Simulation summary

B3LYP-D4/C-PCM predicts that the first transition state in the aqueous cleavage of the Si-N bond of Si(OH)3-NHSiF3 (a cluster model of silicon nitride) by F⁻ (3 further explicit waters, etchant at 1 mol/L, associative path; at this point: Si-F forms) has a Si–N(leaving group) distance of 1.753 Å, a magnitude of the unstable-mode frequency of 183 cm^-1, an incipient Si–F bond length of 2.373 Å and an angle between the forming bond and the leaving-group bond of 171 degrees.
B3LYP-D4/C-PCM gives the second transition state for cleavage of the Si-N bond in the silicon nitride cluster model Si(NHSiH3)2(OH)-NHSiH3 by aqueous NH2O⁻ (3 further explicit waters, etchant at 1 mol/L, associative path; at this point: H transfer) a Si–N(leaving group) distance of 1.919 Å and a magnitude of the unstable-mode frequency of 962 cm^-1.
B3LYP-D4/C-PCM gives the first transition state in the aqueous cleavage of the Si-N bond of Si(NHSiH3)2F-NHSiH3 (a cluster model of silicon nitride) by acid hydrolysis with H3O⁺ (3 further explicit waters, etchant at 1 mol/L, associative path; at this point: Si-O forms) a Si–N(leaving group) distance of 1.687 Å, a magnitude of the unstable-mode frequency of 50 cm^-1, an incipient Si–O bond length of 2.744 Å and an angle between the forming bond and the leaving-group bond of 79 degrees.
ωB97X-D3(BJ) predicts that the gas-phase reaction Ru(C2H5)Cp(CO)2 + cyclo[NHSiH2NHSiH2] → Ru(NHSiH2NHSiH2CH2CH3)Cp(CO)2 (second reactant: a molecular model of a silazane ring of two Si; surface modeled: silicon nitride) (remark: a structure keeps a stray imaginary mode) has a Si–N interatomic distance for the bond undergoing reaction in the second reactant of 1.73 Å, a Si–N Mayer bond order in the second reactant (reacting bond) of 1.05 and a Hirshfeld charge of the reacting Si atom in the second reactant of 0.42 e.
B3LYP-D4/C-PCM predicts that the fourth transition state in the aqueous cleavage of the Si-N bond of Si(NH2)2F-NHSiH3 (a cluster model of silicon nitride) by HF2⁻ (6 further explicit waters, etchant at 1 mol/L, associative path; at this point: Si-N breaks) has a Si–N(leaving group) distance of 2.889 Å and a magnitude of the unstable-mode frequency of 47 cm^-1.
ωB97X-D3(BJ) gives the transition state of the gas-phase reaction Si(CH3)3(N(CH3)2) + cyclo[NHSiH2NHSiH2] → Si(CH3)3(NHSiH2NHSiH2N(CH3)2) (singlet path; second reactant: a molecular model of a silazane ring of two Si; surface modeled: silicon nitride) a Si-N distance (shorter breaking bond) of 2.01 Å, a Si-N Mayer bond order (shorter breaking bond) of 0.61, a Si-N distance (longer breaking bond) of 2.02 Å, a Si-N Mayer bond order (longer breaking bond) of 0.59, a Si-N distance (shorter forming bond) of 1.87 Å and a Si-N Mayer bond order (shorter forming bond) of 0.76.
B3LYP-D4/C-PCM gives the second transition state in the aqueous cleavage of the Si-N bond of Si(NH2)2F-NHSiH3 (a cluster model of silicon nitride) by acid hydrolysis with H3O⁺ (1 further explicit water, etchant at 1 mol/L, associative path; at this point: 2 H transfers) a Si–N(leaving group) distance of 1.715 Å and a magnitude of the unstable-mode frequency of 666 cm^-1.
B3LYP-D4/C-PCM predicts that the fourth transition state in the aqueous cleavage of the Si-N bond of Si(NHSiH3)2F-NHSiH3 (a cluster model of silicon nitride) by water (helped by H3PO4) (3 further explicit waters, etchant at 1 mol/L, associative path; at this point: Si-O forms) has a Si–N(leaving group) distance of 1.886 Å, a magnitude of the unstable-mode frequency of 45 cm^-1, an incipient Si–O bond length of 3.136 Å and an angle between the forming bond and the leaving-group bond of 72 degrees.
B3LYP-D4/C-PCM gives the fifth transition state in the aqueous cleavage of the Si-N bond of Si(NH2)(OH)2-NH2 (a cluster model of silicon nitride) by HF with H3O⁺ (3 further explicit waters, etchant at 1 mol/L, its parts already together, associative path; at this point: Si-N breaks and H transfer) a Si–N(leaving group) distance of 2.934 Å and a magnitude of the unstable-mode frequency of 147 cm^-1.
B3LYP-D4/C-PCM gives the fourth transition state in the aqueous cleavage of the Si-N bond of Si(NH2)3-NHCH3 (a cluster model of SiCN) by H3PO4 (3 further explicit waters, etchant at 1 mol/L, associative path; at this point: Si-N breaks) a Si–N(leaving group) distance of 2.936 Å and a magnitude of the unstable-mode frequency of 109 cm^-1.
B3LYP-D4/C-PCM predicts that the fifth transition state in the aqueous cleavage of the Si-N bond of Si(NH2)F2-NH2 (a cluster model of silicon nitride) by acid hydrolysis with H3O⁺ (3 further explicit waters, etchant at 1 mol/L, associative path; at this point: Si-N breaks and H transfer) has a Si–N(leaving group) distance of 2.919 Å and a magnitude of the unstable-mode frequency of 143 cm^-1.
B3LYP-D4/C-PCM predicts that the second intermediate in the aqueous cleavage of the Si-N bond of Si(NH2)2(OH)-NHSiH3 (a cluster model of silicon nitride) by water (helped by HF) (3 further explicit waters, etchant at 1 mol/L, associative path; at this point: adduct) has a Si–N(leaving group) distance of 1.735 Å.
B3LYP-D4/C-PCM gives the second intermediate in the aqueous cleavage of the Si-N bond of Si(NH2)2F-NHSiH3 (a cluster model of silicon nitride) by water (no further explicit waters, etchant at 1 mol/L, associative path; at this point: adduct) a Si–N(leaving group) distance of 2.050 Å, a Si-O bond length (entering group) of 1.580 Å and a ∠(new bond, bond to LG) of 93 degrees.
B3LYP-D4/C-PCM gives the eighth transition state in the aqueous cleavage of the Si-N bond of Si(NH2)3-NHSi(OH)3 (a cluster model of silicon nitride) by water (helped by H3PO4) (3 further explicit waters, etchant at 1 mol/L, associative path; at this point: H transfer) a Si–N(leaving group) distance of 1.811 Å and a magnitude of the unstable-mode frequency of 996 cm^-1.
B3LYP-D4/C-PCM predicts that the fourth intermediate in the aqueous cleavage of the Si-N bond of Si(NH2)2F-NH2 (a cluster model of silicon nitride) by OH⁻ (3 further explicit waters, etchant at 1 mol/L, associative path; at this point: adduct) has a Si–N(leaving group) distance of 2.145 Å, a Si-O bond length (entering group) of 1.618 Å and a ∠(new bond, bond to LG) of 88 degrees.
B3LYP-D4/C-PCM predicts that the first intermediate in the aqueous cleavage of the Si-N bond of Si(NH2)2F-NHSiH3 (a cluster model of silicon nitride) by HCl (3 further explicit waters, etchant at 1 mol/L, its parts already together, associative path; at this point: adduct) has a Si–N(leaving group) distance of 1.721 Å, a Si-O bond length (entering group) of 1.854 Å and a ∠(new bond, bond to LG) of 90 degrees.
B3LYP-D4/C-PCM predicts that the second transition state in the aqueous cleavage of the Si-N bond of Si(OSiH3)2(NH2)-NHSiH3 (a cluster model of silicon oxynitride) by water (3 further explicit waters, in pure water, associative path; at this point: 2 H transfers) has a Si–N(leaving group) distance of 1.906 Å and a magnitude of the unstable-mode frequency of 814 cm^-1.
B3LYP-D4/C-PCM gives the fourth transition state in the aqueous cleavage of the Si-N bond of Si(OH)3-NH2 (a cluster model of silicon nitride) by F⁻ (2 further explicit waters, etchant at 1 mol/L, associative path; at this point: Si-N breaks) a Si–N(leaving group) distance of 2.383 Å and a magnitude of the unstable-mode frequency of 187 cm^-1.
B3LYP-D4/C-PCM predicts that the second transition state in the aqueous cleavage of the Si-N bond of Si(NH2)2(OH)-NHSiH3 (a cluster model of silicon nitride) by HCl (3 further explicit waters, etchant at 1 mol/L, its parts already together, associative path; at this point: 3 H transfers) has a Si–N(leaving group) distance of 1.838 Å and a magnitude of the unstable-mode frequency of 704 cm^-1.
B3LYP-D4/C-PCM predicts that the fourth transition state in the aqueous cleavage of the Si-N bond of Si(NH2)3-NHSi(NH2)3 (a cluster model of silicon nitride) by acid hydrolysis with H3O⁺ (3 further explicit waters, etchant at 1 mol/L, associative path; at this point: 2 H transfers) has a Si–N(leaving group) distance of 1.843 Å and a magnitude of the unstable-mode frequency of 782 cm^-1.
B3LYP-D4/C-PCM predicts that the seventh transition state in the aqueous cleavage of the Si-N bond of Si(NH2)F2-NHSiH3 (a cluster model of silicon nitride) by F⁻ (3 further explicit waters, etchant at 1 mol/L, associative path; at this point: Si-N breaks) has a Si–N(leaving group) distance of 2.542 Å and a magnitude of the unstable-mode frequency of 106 cm^-1.
PBE0-D3(BJ) gives gaseous Si(NMe2)4 a R(Si-N), central atom-ligand of 1.720 Å, a partial charge on the central Si from IAO population analysis of 1.48 e and a Q_Bader of the central Si of 3.15 e.
ωB97X-D3(BJ) predicts that SiHCl3 + SiH3N(CH3)2 → SiCl3N(CH3)2 + SiH4 (gas-phase ligand exchange) has a d(Si–N) of the new bond in the first product of 1.68 Å, a first-product Mayer bond order for the newly created Si–N bond of 1.27, a charge on Si in the first product from Hirshfeld population analysis of 0.38 e, a r_Si–H (new bond in product 2) of 1.48 Å, a second-product Mayer bond order for the newly created Si–H bond of 0.96 and a q_Hirshfeld(Si) in product 2 of 0.29 e.
B3LYP-D4/C-PCM predicts that the first transition state in the aqueous cleavage of the Si-N bond of Si(NH2)3-NHSiH3 (a cluster model of silicon nitride) by HF with H3O⁺ (3 further explicit waters, etchant at 1 mol/L, its parts already together, associative path; at this point: Si-F forms) has a Si–N(leaving group) distance of 1.683 Å, a magnitude of the unstable-mode frequency of 114 cm^-1, an incipient Si–F bond length of 2.442 Å and an angle between the forming bond and the leaving-group bond of 76 degrees.